{"formula": "hexagonal P2PdTi2", "sg": "P6_3/mmc", "xc": "r2SCAN", "interband ε2 (0.5 eV)": 57, "interband ε2 (0.75 eV)": 48, "interband ε2 (1 eV)": 36, "interband ε2 (1.25 eV)": 29, "interband ε2 (1.5 eV)": 25, "interband ε2 (2 eV)": 17}
{"formula": "monoclinic HO4V2", "sg": "Pm", "xc": "r²SCAN+U shifted to the HSE06 gap", "refractive index at 589 nm (at 35° from c)": 3.30, "refractive index at 589 nm (along b)": 3.68, "refractive index at 589 nm (at 38° from a)": 3.87}
{"formula": "tetragonal AuIn3Sr4", "sg": "P4/mmm", "xc": "r2SCAN", "permittivity at 633 nm (ε1)": -7.7, "permittivity at 633 nm (ε2)": 9.8}
{"formula": "trigonal CsFeIrO6", "sg": "P312", "xc": "r²SCAN+U", "formation energy [eV per atom]": -1.1}